DFT results

formula & symmetry & system & theory & remark & electron affinity [eV] \\
\hline
Cs₂PdF₆(110) slab & #225 & 12.6 Å thick film & DFT (PBEsol) & - & 5.10 \\
ordered Sc₀.₅Al₀.₅N & - & (11-20) film, thickness ≈ 9 Å, indexed as {110} in the underlying cubic cell, Ga substituted for the outermost Al & PW91 & - & 2.78 \\
GeSiO4 & C2221 & (110) surface, 10.2 Å film & vdW-DF-cx & doubtful: a label or description may not fit the structure that was computed & 4.63 \\
Sc₂SeTe₂ & - & point defect Te_Se× in a sheet, 35-atom supercell & DFT (PBE) & - & 4.89 \\
monoclinic GaAlO₃(100) slab & - & 11.8 Å thick film & rSCAN & - & 3.59 \\
InSbSTe₂ & - & sheet & PBEsol+D3 & doubtful & 5.14 \\
α-germanium(001) slab & - & H-capped slab of thickness 5.8 Å & DFT (PBE) & - & 3.47 \\
BiSb3Te6 & - & sheet & hybrid DFT (HSE06) & - & 4.19 \\